Simulation summary

HSE06 hybrid DFT run on rhombohedral Hf₆CN₅ in No. 148 finished: density of states within about 0.4 eV of the Fermi level = 0.170 states/eV per atom
vdW-DF run on B-V₂O₅ in No. 15 (remark: doubtful: it includes the strain energy of another functional's geometry) finished: formation energy = -2.55 eV per atom [experiment: V2O5 (Pmmn): formation enthalpy = -373 kcal/mol, or -2.31 eV/atom (298 K)]
PET-OMat-S (machine-learned potential) run on Nb₃WSe₈, neutral V(Se) (site 3 of 4) in a sheet, 36-atom cell, from the pure elements finished: formation energy = 2.50 eV
DFT (PBEsol) run on triclinic Ta₃Ti₂VC₆ in No. 2, neutral Nᵢ, 24-atom cell finished: density of states within about 0.4 eV of the Fermi level = 0.337 states/eV per atom
r2SCAN meta-GGA run on GaIn2N3 in Cc finished: median energy of the optical transitions = 5.208 eV
r2SCAN meta-GGA run on La3YSc2O9 in Cm, N substituting for O (site 3 of 9), 1 in 27 finished: lattice constant a = 13.09 Å, lattice constant b = 3.885 Å, lattice constant c = 9.610 Å, mean distance from the doped site to its 7 nearest neighbours = 2.590 Å, change in volume per atom = 0.154 %
DFT (PBEsol) run on YCuSi in Pmmm, neutral Cu vacancy, 24-atom cell, from the pure elements finished: formation energy = 1.48 eV
r²SCAN+SOC run on trigonal Y₂Ge in No. 157, neutral V(Ge) (site 2 of 2), 27-atom cell, Y-rich (remark: doubtful: it includes the strain energy of another functional's geometry) finished: formation energy = 1.04 eV
DFT (PBEsol) run on orthorhombic Mg₆Ga₅Al in No. 71 finished: density of states within about 0.4 eV of the Fermi level = 0.354 states/eV per atom, shear modulus (Hill average) = 27.11 GPa, Young's modulus (Hill average) = 69.41 GPa, Poisson's ratio (Hill average) = 0.280, longitudinal speed of sound in a polycrystal = 4.766 km/s, transverse speed of sound in a polycrystal = 2.635 km/s
MACE-MPA-0 (machine-learned potential) run on CsRbY2Se4 in P-6m2, neutral Y vacancy, 32-atom cell, from the pure elements finished: formation energy = 7.69 eV
r2SCAN meta-GGA run on orthorhombic CsPbIBr₂ in No. 36 finished: volume = 41.8 Å³ per atom
optPBE-vdW run on AgZn2GaSe4 in Fmm2 finished: hole mass (harmonic mean over directions) = 0.180 m_e
HISS run on cubic Sc₂RuNi in No. 225, (1 1 0) facet, 8.9 Å film finished: density of states within about 0.2 eV of the Fermi level = 0.486 states/eV per atom
PET-OMat-S (machine-learned potential) run on orthorhombic HgZn₂O₃ in No. 43, (0 1 0) facet, 15.3 Å film finished: surface energy = 0.51 J/m²
HSE06+D3(BJ) run on Sc4C2F3 in P-3m1, sheet, 1 layer finished: work function = 3.46 eV
r2SCAN meta-GGA run on hexagonal KZnAs in No. 187, S(As), 1 in 12 (remark: doubtful) finished: substitution energy = -0.18 eV